r2SCAN+D4 predicts that RbCuS (space group Cmcm, orthorhombic) has a heat of formation of -0.84 eV/atom. PBEsol gives TiMoN2 (space group Pmmn) a lowest ω_opt(Γ) (< 0 if imaginary) of 208.2 cm^-1, an electron-phonon coupling strength λ of 0.162 and a conduction-electron mean free path at 300 K of 13.89 nm. HSE06 gives InGa2AlSb3As (space group P1, triclinic) a mean bond length at the Ga site for 4-fold coordination of 2.617 Å. LDA predicts that GeSi3C3Sn (space group R3m, rhombohedral) has a DOS near EF (about ±0.2 eV) of 0.141 states/eV per atom.